Calculated properties

## bare W(110) substrate, ordered monolayer of the amine C18H39N (R-NH2 → RNH2*, R = octadecyl), 1-molecule cell, 4.72 molecules/nm²
rev-vdW-DF2 results
remark: not checked against measurements
SAM formation energy per molecule vs the unfunctionalized surface and gas-phase precursor (negative if exothermic): -2.58 eV
reaction energy per unit area relative to the uncoated surface and gas-phase molecules (negative = favorable): -12.2 eV/nm²
work function of the unfunctionalized surface: 5.07 eV

## beta-Ga2O3 (C2/m), C on O's site, on the O site with 3 Ga neighbours at a mean 1.87 Å, net spin 1 μB at charge +1 and 0 μB at charge 0
HSE06 + one-dimensional multiphonon theory results
remark: one charge is never the lowest (negative U); other routes probably dominate; such values missed their lab check badly, and real capture can be far faster
σ$_n$(T = 300 K) for direct multiphonon capture of an electron at a defect of charge +1: 3.6e-17 cm²
σ$_n$(T = 150 K) for direct multiphonon capture of an electron at a defect of charge +1: 3.4e-17 cm²
σ$_n$(T = 450 K) for direct multiphonon capture of an electron at a defect of charge +1: 4.3e-17 cm²
electron capture coefficient C$_n$ at 300 K by direct multiphonon capture, initial charge state +1: 8.1e-10 cm³/s
E$_σ$ for electron capture near 300 K, initial charge state q = +1: 0.01 eV

## 4H-SiC, yttrium substitutional on silicon, 4H polytype, charge -1, on the Si site with 4 C at 1.88 to 1.89 Å, atom: Si with 4 C at 1.81 to 1.93 Å, 3.1 Å from the defect
HSE06 ΔSCF on r2SCAN geometries results
remark: such values missed their lab check; the frozen core may make Si's shifts 10 to 20% too large
Si 2p binding energy shift with respect to the corresponding site in the pristine bulk: -0.53 eV
Si 2p BE shift referenced to the mean over Si sites in the pristine host: -0.51 eV

## amorphous indium gallium oxide (In:Ga = 1:5 in atomic ratio) with interstitial oxygen, q = -1, O bound to Ga (1.87 Å), Ga (1.94 Å) and Ga (2.00 Å)
r²SCAN results
remark: a learned potential made the glass; a lower form of another sort isn't counted
Bader effective charge of that O: -1.32 e

## the gas-phase dissociation PtS → Pt + S
CCSD(T)//ωB97X-D3(BJ) results
remark: not checked against measurements; includes a large, rough spin-orbit shift; a ground state's spin is unsure
BDE(0 K): 4.00 eV

## quartz (SiO$_2$) (P3$_2$21, No. 154), hafnium substitutional on silicon neighboring a vacant oxygen site, M$_{tot}$ = 0 μ_B at q = +2, M$_{tot}$ = 1 μ_B at q = +1, metastable state at q = +2
HSE results
remark: one charge is never the lowest (negative U)
mass-weighted atomic displacement between the relaxed +2 and +1 charge states: 10.28 amu^½ Å
largest shift in atomic position between the relaxed +2 and +1 charge states: 1.17 Å

## outward O diffusion step at the NiSi(111) surface terminated by Ni and Si, axes b < a < c, 1.3 O atoms/nm², from its most stable site 2.15 to 4.3 Å deep to that up to 2.15 Å deep
r2SCAN+rVV10 + harmonic transition-state theory on rescaled rev-vdW-DF2 geometries and vibrations results
remark: not checked against measurements; a lower minimum on the inner side makes the barrier from there higher; rough, as the saddle is mainly a motion of other atoms; the saddle leads to a state with a displaced host atom
base-10 logarithm of the rate constant in s⁻¹ at 200 °C: 5.4
base-10 logarithm of the rate constant in s⁻¹ at 300 °C: 6.7
base-10 logarithm of the rate constant in s⁻¹ at 400 °C: 7.6

## neutral Kr atom interacting with a neutral Sn atom in vacuum, head-on approach along the lowest potential curve found, at the stated c.m. energy
scalar-relativistic ωB97M-V results
remark: not checked against measurements
distance of closest approach r$_0$ at E = 1 eV: 2.436 Å
distance of closest approach r$_0$ at E = 3 eV: 2.158 Å
distance of closest approach r$_0$ at E = 10 eV: 1.830 Å
distance of closest approach r$_0$ at E = 30 eV: 1.526 Å
distance of closest approach r$_0$ at E = 100 eV: 1.196 Å
distance of closest approach r$_0$ at E = 300 eV: 0.930 Å

## an interstitial H2 molecule in amorphous In-Ga-Zn oxide (In:Ga:Zn = 2:1:2), mean over sites beside voids
HISS + transition-state theory with r2SCAN prefactors results
remark: a learned potential made the glass; not checked against measurements
log10 of the lowest-barrier hop rate per second, H$_2$ → H on metal + hydroxyl, charge 0, 100 °C: 6.0
log10 of the lowest-barrier hop rate per second, H$_2$ → H on metal + hydroxyl, charge 0, 250 °C: 7.7
log10 of the lowest-barrier hop rate per second, H$_2$ → H on metal + hydroxyl, charge 0, 400 °C: 8.7

## coherent periodic TiO$_2$/ZrO$_2$ multilayer in the anatase structure with (100)-oriented layers, 1 and 1 cation planes in turn, stress-free, space group P21/m, the ideal anatase cell's axes, single domain at 0 K and fixed strain
LDA results
remark: the same calculation in r2SCAN+rVV10 missed its lab check
min. principal dielectric constant (static): 13.5
principal static dielectric constant ε$_2$ (ε$_1$ ≤ ε$_2$ ≤ ε$_3$): 30.1
maximum static dielectric eigenvalue ε$_{max}$: 38.5

## low-density non-crystalline InGaZnO$_4$ (mass density 4.75 g/cm³), O atom (bonded to 3 In and 1 Zn; 3.46 Å from the defect) at an O vacancy (charge 0; the missing O was bonded to 1 In, 1 Ga and 1 Zn; nearest metals In at 1.7 Å, Ga at 1.7 Å, Zn at 2.4 Å, Ga at 3.0 Å and Zn at 3.7 Å)
LAK on r2SCAN geometries results
remark: such values missed their lab check; a learned potential made the glass; the sign means little, as η is near 1
¹⁷O QCC (C_Q): -2.37 MHz

## the gas-phase abstraction Hf(N(CH3)2)4 + H → Hf(CH3NCH2)(N(CH3)2)3 + H2
ωB97X-D3(BJ) results
net atomic charge of Hf in the first product by Hirshfeld partitioning: 0.71 e
second-product H–H separation for the newly formed bond: 0.76 Å
Mayer bond order of the new H-H bond in the second product: 1.00